First-principles data

Q: What does LDA+SOC give for cubic MgLiAs (F$\bar{4}$3m, No. 216) (under 5 GPa pressure)?
A: The hole mass (harmonic mean over directions) is 0.296 m_e.

Q: What does r2SCAN give for infinite-layer CuCaO$_{2}$?
A: The density of states within about 0.2 eV of the Fermi level is 0.171 states/eV per atom and the mean Fermi velocity is 6.848 10⁵ m/s.

Task: estimate the LDA (VWN) result for L10 ZnNi.
Answer: density of states within about 0.2 eV of the Fermi level 0.292 states/eV per atom and mean Fermi velocity 7.623 10⁵ m/s

Q: What does PBEsol give for cubic GeC$_{7}$ (P$\bar{4}$3m, No. 215)?
A: The bulk modulus is 336 GPa.